With PET-OMAD-S (machine-learned potential), we obtain for In₂GeS [I4̄2d, no. 122] an elastic stiffness coefficient c44 of 25.32 GPa, an isotropic Poisson ratio (VRH) of 0.326, a longitudinal sound velocity vl (polycrystalline) of 3.787 km s⁻¹, a polycrystalline transverse sound velocity of 1.925 km s⁻¹ and a θD from elastic constants of 212.6 K.
With B1WC, we obtain for Al substituting for C in MgSnC2O6 [R-3] (1 in 14) a calculated largest eigenvalue gap in the neighborhood of the Fermi level of 3.701 eV, a calculated electronic gap between occupied and empty levels of 0.518 eV, a total spin moment per cell of 1 Bohr magnetons and a largest single-site spin moment (m_max) of 0.123 Bohr magnetons.
Calculations on Pt₅ZnAs [P4/mmm, no. 123] with r2SCAN yield an average DOS within approximately ±0.4 eV of the Fermi level of 0.434 states/eV per atom.
With WC, we obtain for the (100) surface of MnZn2N3 [Cmc21] (9.4 Å film) (remark: not the ground state) a workfunction of 4.01 eV.